Computed values

When orthorhombic hafnium silicate (space group Cmmm) is calculated with MACE-MPA-0 (machine-learned potential), the formation energy from the elements is -3.10 eV atom⁻¹. Experiment gives HfSiO4 (hafnon (zircon structure), I41/amd) a formation enthalpy of -2050.6 kJ/mol, or -3.5422 eV/atom (298 K, drop solution calorimetry).
We ran DFT-r2SCAN on orthorhombic SnGeSeTe (space group Amm2) (remark: doubtful: it includes the strain energy of another functional's geometry) and found that its formation energy from the elements is -0.18 eV atom⁻¹.
We ran DFT (LDA) on trigonal HgSiN2 (space group P3m1) (remark: doubtful: it includes the strain energy of another functional's geometry) and found that its formation energy from the elements is -0.29 eV atom⁻¹.
When HfTiVN3 (space group P3m1) is calculated with PET-MAD-S 1.6 (machine-learned potential), the formation energy from the elements is -1.70 eV atom⁻¹.
We ran MACE-MPA-0 (machine-learned potential) on InAuNiSn (space group P3m1) and found that its formation energy from the elements is -0.21 eV atom⁻¹.
We ran PET-MAD-S 1.6+D3(BJ) (machine-learned potential) on CsKGeF6 (space group P3m1) and found that its formation energy from the elements is -3.03 eV atom⁻¹.
When orthorhombic Ni2GeSi (space group Pmc2_1) is calculated with PET-OMat-S (machine-learned potential), the formation energy from the elements is -0.36 eV atom⁻¹.
We ran PBEsol+D3(BJ) on cubic Mg4SnPbO8 (space group F-43m) (remark: doubtful: it includes the strain energy of another functional's geometry) and found that its formation energy from the elements is -2.20 eV atom⁻¹.
We ran SevenNet-0 (machine-learned potential) on orthorhombic SrCa5SnGeO2 (space group Amm2) and found that its formation energy from the elements is -1.61 eV atom⁻¹.
When GaAl4As5 (space group Imm2) is calculated with DFT-PBEsol, the formation energy from the elements is -0.41 eV atom⁻¹.
When monoclinic SnGe2Si2 (space group Cm) is calculated with MACE-MPA-0 (machine-learned potential), the formation energy from the elements is 0.07 eV atom⁻¹.
We ran RPBE on tetragonal BST50 (space group P4/mmm) (remark: doubtful: it includes the strain energy of another functional's geometry) and found that its formation energy from the elements is -2.88 eV atom⁻¹.